PbSnCSi (Pmm2, No. 25) (m/n superlattice, m = 3, n = 3) was studied in DFT-PBEsol, where its mean atomic volume equals 22.4 Å3/atom.
Within DFT-HSE06, an ultrathin sheet of Al2ZnS4 (bilayer, one layer rotated by 180°, S directly above S) (remark: doubtful: this k-mesh is coarse for a metal) is found to have a work function φ of 3.14 eV.
NiPdPtMn (Pmmm, No. 47) was studied in DFT-PBEsol, where its magnetic moment per atom equals 1.14 Bohr magnetons per atom.
Within DFT-PBE, Mg2SeSO2 (R3m, No. 160) (m/n superlattice, m = 1, n = 1) is found to have a density of states within about 0.4 eV of the Fermi energy of 0.237 states/eV per atom.